Simulation summary

Compound  System  Functional  Remark  Spin moment of the ferromagnetic slab after coating minus that before [μB per molecule]
clean Co(0001) single-crystal surface  ordered monolayer of the sulfonic acid C12H26O3S (R-SO3H → RSO3* + ½ H2, R = dodecyl), grafting density 3.17 molecules/nm², 1 per simulation cell  r2SCAN+rVV10 on rev-vdW-DF2 geometries  not checked against measurements; uncertain by about 0.2 μB  0.6